| Formula | Case | Functional | Remark | d(Sr–C) to the closest C atom [Å] | k_stretch(Sr–C) for the nearest C [eV/Å²] | 2nd to 3rd shortest Sr–C interatomic distance [Å] | Radial force constant k_r between Sr and each of the 2nd to 3rd closest neighbouring C atoms [eV/Å²] | Distance between Sr and its 4th closest C neighbour [Å] | k_stretch(Sr–C) for the 4th nearest C [eV/Å²] |
|---|---|---|---|---|---|---|---|---|---|
| 3C-silicon carbide | strontium atom occupying a silicon lattice site, charge +2, 2 unpaired electrons | GGA-PBEsol | its small supercell probably lowers the symmetry; from a small supercell, whose images affect the defect strongly | 2.31 | 7.3 | 2.33 | 7.2 | 2.36 | 6.7 |